DFT results

Task: estimate the PBEsol result for ruthenium replacing aluminum in 2H-AlCuO2 (with 25% ruthenium) (remark: doubtful: the moment doesn't fit the electron count, so bands are partly filled on this k-mesh).
Answer: net spin moment of the cell 0.800 μB and largest spin moment on one atom 0.646 μB